Simulation summary

Crystal & System & Functional & Remark & Effective migration barrier over 10 Å, measured from the lowest site [eV] \\
\hline
Al interstitial in a-Ta₂O₅ & +3 charge state, average over supercells & DD-PBE0 on r²SCAN geometries & not checked against measurements; a learned potential made the glass & 2.47 \\